Simulation summary

Within r2SCAN+rVV10//rev-vdW-DF2, cyclo[CH2CH2CH2CH2CH2CH] adsorbed on Al-terminated γ-TiAl(110) (remark: the same calculation in rev-vdW-DF2 missed its lab check; the slab's lower magnetic state isn't used) is found to have a formation energy relative to CH4(g) and H2(g) of 4.84 eV.
adsorbed W(OH) on W(110) was studied in rev-vdW-DF2 (remark: this method missed its lab check), where its ΔEf (vs. W(s), H2O(g), H2(g)) equals -0.14 eV.
Within r2SCAN+rVV10//rev-vdW-DF2, c-[C(CH2CH3)(SiH2)CHCHCHCH] adsorbed on CoSi2(111) with Si termination (remark: the same calculation in rev-vdW-DF2 missed its lab check) is found to have a formation energy taking CH4(g), SiH4(g) and H2(g) as reference states of 6.46 eV.
Within hybrid DFT (HSE06), interstitial O in amorphous In-Ga-Zn oxide (In:Ga:Zn = 4:1:1) (at a site where it rests at charge 0 as a peroxide ion, with O bonded to In at 2.15 Å, In at 2.37 Å, and O bonded to In at 2.15 Å, In at 2.28 Å, In at 2.38 Å, Fermi level at the conduction band minimum, against ½O2) (remark: a learned potential made the glass; not checked against measurements, and a related check on crystals missed; a single hole may be bound too weakly; one site in one model) is found to have a formation energy in charge state -1 of 0.90 eV.
adsorbed CF3C(O)2CC(CF3)O on Rh(211) was studied in optB88-vdW//rev-vdW-DF2 (remark: the same calculation in rev-vdW-DF2 missed its lab check), where its formation energy ΔEf with respect to gaseous H2O, CH4, HF and H2 equals 9.27 eV.
an interstitial N2 molecule in a-InGaO with In:Ga = 2:1 (EF = E_CBM, with respect to N2(g), site bordering a void, geometry at charge 0: N2 molecule, both N atoms without metal bonds) was studied in HSE06 (relaxed in HSE06) (remark: a learned potential made the glass; not checked against measurements; without dispersion; one site in one model), where its formation energy in charge state 0 equals 1.96 eV.
an interstitial O2 in amorphous InGaZnO_x (In:Ga:Zn = 3:1:1) (at the edge of a void, where it stays an S = 1 O2 molecule at net charge 0, neither O attached to a metal, electron chemical potential at the CBM, O2 gas reservoir) was studied in DFT (r2SCAN) (remark: a learned potential made the glass; not checked against measurements, and a related check on crystals missed; without dispersion; one site in one model; includes a lasting rearrangement of the glass), where its formation energy in charge state -1 equals 0.50 eV and its formation energy in charge state -2 equals 0.31 eV.
Within optB86b-vdW on r2SCAN geometries, a neutral Ti vacancy in cubic titanium mononitride in Fm-3m (remark: not checked against measurements) is found to have a formation energy relative to bulk Ti of 3.46 eV.
the SiIOCH(CH2N(CH3)2)(CH3) fragment on the NiSi2(111) surface terminated by Si was studied in rev-vdW-DF2 (remark: this method missed its lab check), where its formation energy (against CH4(g), NH3(g), H2O(g), SiH4(g), HI(g) and H2(g)) equals 1.87 eV.
CCCCC adsorbed on Al-terminated Al3Ta(110) was studied in rev-vdW-DF2 (remark: this method missed its lab check), where its formation energy relative to CH4(g) and H2(g) equals 9.33 eV.
Within RPBE//rev-vdW-DF2, adsorbed CCCCO on Mo(110) (remark: the same calculation in rev-vdW-DF2 missed its lab check) is found to have a formation energy taking CH4(g), H2O(g) and H2(g) as reference states of 5.94 eV.
an interstitially incorporated O2 molecule in underdense amorphous InGaZnO4 (density 5.24 g cm⁻³) (at the edge of a void, where it stays an S = 1 O2 molecule at net charge 0, neither O attached to a metal, electron chemical potential at the CBM, O2 gas reservoir) was studied in HISS (remark: a learned potential made the glass; not checked against measurements, and a related check on crystals missed; without dispersion; one site in one model), where its formation energy in charge state 0 equals -0.03 eV.
an O vacancy near the interface of amorphous ZrO2 on amorphous Al2O3 (5.7 Å into the amorphous ZrO2 from interface 1, at a site bonded to 3 Zr, Fermi level at the VBM of amorphous ZrO2, against O2 molecules) was studied in hybrid DFT (HSE06) (remark: one site in one model; a lower structure may be missing; not checked against measurements), where its defect formation energy in charge state +2 equals -2.80 eV.
Within RPBE//rev-vdW-DF2, CCN adsorbed on Si-terminated C54-TiSi2(111) (remark: the same calculation in rev-vdW-DF2 missed its lab check; the surface itself rearranges) is found to have a formation energy taking CH4(g), NH3(g) and H2(g) as reference states of 4.52 eV.
Within DFT (r2SCAN), V_O near the a-HfO2/a-Al2O3 interface (4.2 Å deep in a-Al2O3 from interface 2, bonded to 3 Al, for EF at the valence band edge of a-HfO2 and O2 molecules as the reservoir) (remark: one site in one model; not checked against measurements) is found to have a defect formation energy in charge state +1 of 4.17 eV and a defect formation energy in charge state 0 of 6.52 eV.
Within DD-PBE0, interstitial Cl in amorphous Ga2O3 (at a site where it rests at charge -1 as a chloride ion, with Cl bonded to Ga at 2.20 Å, Fermi level at the conduction band minimum, against ½Cl2) (remark: a learned potential made the glass; not checked against measurements; one site in one model) is found to have a formation energy in charge state -1 of -2.13 eV.
N_O in amorphous In-Ga-Zn-O (In:Ga:Zn = 1:1:2) (in place of an O atom that was bonded to Ga at 1.86 and 1.88 Å and Zn at 1.99 Å, Fermi level at the bottom of the conduction band, with 1/2 N2 and 1/2 O2 as references) was studied in DD-PBE0 (remark: a learned potential made the glass; not checked against measurements, and a related check on crystals missed; one site in one model; includes a lasting rearrangement of the glass), where its formation energy in charge state +1 equals 6.53 eV.
Within rev-vdW-DF2, CH3C(CH)NH on Al/Ni-terminated NiAl(110) (remark: this method missed its lab check) is found to have a formation energy taking CH4(g), NH3(g) and H2(g) as reference states of 2.67 eV.
Ru(cymene) adsorbed on Ru(10-11) (cymene: p-cymene) was studied in r2SCAN+rVV10//rev-vdW-DF2 (remark: the same calculation in rev-vdW-DF2 missed its lab check), where its ΔEf (vs. Ru(s), CH4(g), H2(g)) equals 7.59 eV.
adsorbed SiFI on Si-terminated tetragonal MoSi2(112) was studied in RPBE//rev-vdW-DF2 (remark: the same calculation in rev-vdW-DF2 missed its lab check; some starts fell apart, so it may be short-lived), where its formation energy ΔEf with respect to gaseous HF, SiH4, HI and H2 equals -1.84 eV.
chlorine substituting for oxygen in amorphous indium gallium oxide with In:Ga = 3:1 (O site originally coordinated by two Ga (1.89, 1.98 Å) and two In (2.15, 2.45 Å), Fermi level at the CBM, relative to ½Cl2 and ½O2) was studied in DD-PBE0 (remark: a learned potential made the glass; not checked against measurements; one site in one model; the ion has left its site, so it's more like an interstitial near a neutral vacancy; includes a lasting rearrangement of the glass), where its formation energy in charge state -1 equals 4.98 eV.
CH* on Al/Sc-terminated Al3Sc(111) precovered with 14.6 N*/nm² (simulation cell of 1.16 nm² in the surface plane) was studied in rev-vdW-DF2 (remark: this method missed its lab check on clean surfaces; the surface itself rearranges; the layer rearranges into a lower form than its reference; the layer has a lower arrangement that the search missed; may include a further rebuilding of the surface), where its formation energy relative to CH4(g) and H2(g) equals 0.77 eV and its weakening of adsorption relative to the clean surface (positive if weaker) equals -0.53 eV.
an interstitial H2 molecule in a-InGaO with In:Ga = 1:2 (average over void-adjacent sites, EF = EC, referenced to gas-phase H2) was studied in HISS (remark: a learned potential made the glass; not checked against measurements), where its E_form (molecular H2, charge 0) equals 0.27 eV.
oxygen vacancy (V_O) in amorphous gallium zinc oxide with Ga:Zn = 2:1 (averaged over sites, EF = CBM, ½O2 reference) was studied in HISS (remark: a learned potential made the glass; not checked against measurements), where its formation energy in charge state +2 equals 5.88 eV and its formation energy in charge state 0 equals 4.23 eV.
interstitial O near the interface of SiO2 on Si(001) under 1.5% biaxial compression (8.1 Å into the Si from interface 1, bonded to 2 Si at charge 0, Fermi level at the VBM of Si, against O2 molecules) was studied in HISS (remark: one site in one model; not converged with the cell's size; not checked against measurements), where its defect formation energy in charge state 0 equals -2.94 eV.
Within DFT (r2SCAN), F on O's site in amorphous Ga-Zn oxide (Ga:Zn = 1:5) (at an O site originally bonded to Ga at 1.81 Å, Zn at 1.86 Å, Zn at 1.92 Å, Fermi level at the conduction band minimum, against ½F2 and ½O2) (remark: a learned potential made the glass; not checked against measurements; one site in one model) is found to have a formation energy in charge state +1 of -1.05 eV.
Mo/N-terminated β-Mo2N(001) with adsorbed MoO2(NH2)Cl was studied in RPBE//rev-vdW-DF2 (remark: the same calculation in rev-vdW-DF2 missed its lab check), where its formation energy relative to Mo(s), HCl(g), NH3(g), H2O(g) and H2(g) equals -3.81 eV.
Within optB88-vdW//rev-vdW-DF2, atomic H adsorbed on Si-terminated TiSi(210) (axes b < c < a) (remark: the same calculation in rev-vdW-DF2 missed its lab check) is found to have a ΔE_form, H2(g) reference of -0.21 eV.
Cl on O's site in amorphous In-Ga-Zn oxide (In:Ga:Zn = 1:1:4) (at an O site originally bonded to Ga at 1.84 Å, Zn at 1.99 Å, In at 2.18 Å, Zn at 2.25 Å, Fermi level at the conduction band minimum, against ½Cl2 and ½O2) was studied in DFT (r2SCAN) (remark: a learned potential made the glass; not checked against measurements; one site in one model), where its formation energy in charge state +1 equals 1.72 eV.
CNH2 adsorbed on Ni-terminated δ-Ni2Si(100) (axes b < a < c) was studied in rev-vdW-DF2 (remark: this method missed its lab check), where its formation energy taking CH4(g), NH3(g) and H2(g) as reference states equals 1.71 eV.
Within r2SCAN+rVV10//rev-vdW-DF2, Pt(CH2)(CH3)(CO)2 on the Si-terminated PtSi(011) surface (axes b < a < c) (remark: the same calculation in rev-vdW-DF2 missed its lab check) is found to have an E_f (vs. Pt(s), CH4(g), H2O(g), H2(g)) of 5.07 eV.
Within HISS, V_O near the a-HfO2/a-In2O3 interface (6.5 Å from interface 1 on the amorphous In2O3 side, bonded to 4 In atoms, EF at the valence-band top of amorphous In2O3, relative to molecular O2) (remark: one site in one model; not checked against measurements) is found to have a defect formation energy in charge state 0 of 4.07 eV.